Calculated properties

Calculations on Sc2MgSb2Te (Immm) with r2SCAN yield a ρ_calc of 5.16 g/cm^3, a signed distance to the hull of all other phases (positive above) of 102 meV atom⁻¹, an atomization energy per atom of 3.85 eV atom⁻¹ and a density of states at the Fermi level of 0.06 per eV per atom.
Calculations on LiSn2O3(OH)3 (Cm) with r2SCAN+rVV10 yield a ρ_calc of 4.75 g/cm^3, a signed distance to the hull of all other phases (positive above) of 42 meV atom⁻¹ and an atomization energy per atom of 4.36 eV atom⁻¹.
With r2SCAN+rVV10, we obtain for Ag4Sn7Se16 (R-3m) a ρ_calc of 6.08 g/cm^3, a signed distance to the hull of all other phases (positive above) of 27 meV atom⁻¹ and an atomization energy per atom of 3.32 eV atom⁻¹.
Calculations on SiSF2 (Amm2) with r2SCAN yield a ρ_calc of 2.16 g/cm^3, a signed distance to the hull of all other phases (positive above) of 33 meV atom⁻¹ and an atomization energy per atom of 4.68 eV atom⁻¹.
With r2SCAN, we obtain for SrB12O19 (Pmn2_1) a ρ_calc of 3.47 g/cm^3, a signed distance to the hull of all other phases (positive above) of 16 meV atom⁻¹ and an atomization energy per atom of 6.70 eV atom⁻¹.
With r2SCAN+rVV10, we obtain for (H3O)2(NO2)(NO3)3 (P2_1) a ρ_calc of 1.93 g/cm^3, a signed distance to the hull of all other phases (positive above) of 18 meV atom⁻¹ and an atomization energy per atom of 3.62 eV atom⁻¹.
Calculations on Cr2Be3Si (P4_332) (without spin polarization) with r2SCAN yield a ρ_calc of 4.70 g/cm^3, an atomization energy per atom of 4.00 eV atom⁻¹ and a density of states at the Fermi level of 0.621 per eV per atom.
Calculations on Ni17Al12Si20 (I-43m) with r2SCAN yield a ρ_calc of 4.80 g/cm^3, a signed distance to the hull of all other phases (positive above) of 11 meV atom⁻¹, an atomization energy per atom of 4.90 eV atom⁻¹ and a density of states at the Fermi level of 0.27 per eV per atom.
Calculations on CsAgThTe3 (Cmcm) with r2SCAN yield a ρ_calc of 6.19 g/cm^3, a signed distance to the hull of all other phases (positive above) of -59 meV atom⁻¹ and an atomization energy per atom of 3.95 eV atom⁻¹.
With r2SCAN+rVV10, we obtain for Nb2B3Sb (Cmcm) a ρ_calc of 7.16 g/cm^3, an atomization energy per atom of 6.48 eV atom⁻¹ and a density of states at the Fermi level of 0.244 per eV per atom.
With r2SCAN, we obtain for Rb3Y6Ni4Bi5Se2 (R3m) a ρ_calc of 5.95 g/cm^3, a signed distance to the hull of all other phases (positive above) of 74 meV atom⁻¹, an atomization energy per atom of 4.05 eV atom⁻¹ and a density of states at the Fermi level of 0.17 per eV per atom.
Calculations on AgZn3GaS5 (P1) with r2SCAN yield a ρ_calc of 4.36 g/cm^3, a signed distance to the hull of all other phases (positive above) of 13 meV atom⁻¹ and an atomization energy per atom of 3.32 eV atom⁻¹.
With r2SCAN, we obtain for Fe5Sn2B (I4/mcm) a ρ_calc of 7.97 g/cm^3, a signed distance to the hull of all other phases (positive above) of 276 meV atom⁻¹, an atomization energy per atom of 4.32 eV atom⁻¹ and a density of states at the Fermi level of 0.51 per eV per atom.
With r2SCAN, we obtain for NbMo3B5 (Cmcm) a ρ_calc of 8.08 g/cm^3, a signed distance to the hull of all other phases (positive above) of 7 meV atom⁻¹, an atomization energy per atom of 6.63 eV atom⁻¹ and a density of states at the Fermi level of 0.30 per eV per atom.
Calculations on Sr5N3 (Cmcm) with r2SCAN+rVV10 yield a ρ_calc of 3.86 g/cm^3, a signed distance to the hull of all other phases (positive above) of 65 meV atom⁻¹, an atomization energy per atom of 3.68 eV atom⁻¹ and a density of states at the Fermi level of 0.24 per eV per atom.
Calculations on Ga2Al2C (R-3m) with r2SCAN yield a ρ_calc of 4.90 g/cm^3, a signed distance to the hull of all other phases (positive above) of 69 meV atom⁻¹, an atomization energy per atom of 4.13 eV atom⁻¹ and a density of states at the Fermi level of 0.22 per eV per atom.
With r2SCAN+U, we obtain for WSi2O6 (C2/c) a ρ_calc of 5.02 g/cm^3 and a signed distance to the hull of all other phases (positive above) of 84 meV atom⁻¹.
With r2SCAN+U, we obtain for In2V2O7 (C2/m) a ρ_calc of 5.02 g/cm^3.
Calculations on RbTiO2 (R-3m) with r2SCAN yield a ρ_calc of 4.99 g/cm^3, a signed distance to the hull of all other phases (positive above) of 179 meV atom⁻¹ and an atomization energy per atom of 5.27 eV atom⁻¹.
Calculations on LuMg2Ni (Cmcm) with r2SCAN yield a ρ_calc of 5.66 g/cm^3, a signed distance to the hull of all other phases (positive above) of -3 meV atom⁻¹, an atomization energy per atom of 3.35 eV atom⁻¹ and a density of states at the Fermi level of 0.47 per eV per atom.
Experiment gives Al3BC3 (phase not stated) a density of 2.58 g/cm³ (ceramic). With r2SCAN, we obtain for Al3BC3 (P6_3/mmc) a ρ_calc of 2.67 g/cm^3, a signed distance to the hull of all other phases (positive above) of 6 meV atom⁻¹ and an atomization energy per atom of 5.90 eV atom⁻¹.
Calculations on Na2CuAl3Si3 (Imm2) with r2SCAN yield a ρ_calc of 2.73 g/cm^3, a signed distance to the hull of all other phases (positive above) of 61 meV atom⁻¹, an atomization energy per atom of 3.52 eV atom⁻¹ and a density of states at the Fermi level of 0.16 per eV per atom.
Calculations on Sr2Nd2O5 (Cmcm) with r2SCAN yield a ρ_calc of 5.95 g/cm^3.
With r2SCAN+rVV10, we obtain for HgInAs2 (P-4m2) a ρ_calc of 6.96 g/cm^3, a signed distance to the hull of all other phases (positive above) of 184 meV atom⁻¹, an atomization energy per atom of 2.37 eV atom⁻¹ and a density of states at the Fermi level of 0.44 per eV per atom.